Compound	Space group	experiment	Theory	Result
CsLaO2	P63/mmc	-	DFT-r2SCAN	mass density 5.96 g cm⁻³; decomposition energy (negative if stable) -75 meV/atom; cohesive energy E_c 5.37 eV per atom
Ra2LuBiO6	Fm-3m	-	r2SCAN+rVV10	mass density 9.72 g cm⁻³; decomposition energy (negative if stable) -121 meV/atom; cohesive energy E_c 5.42 eV per atom
Tb2O2S	P-3m1	density 7.56 g/cm³ (X-ray)	r2SCAN+rVV10	mass density 7.68 g cm⁻³; decomposition energy (negative if stable) -122 meV/atom
PbBr2	P63/m	PbBr2 (Pnma): density 6.66 g/cm³ (298 K), cohesive energy 166.3 kcal/mol	DFT-r2SCAN	mass density 6.15 g cm⁻³; cohesive energy E_c 2.89 eV per atom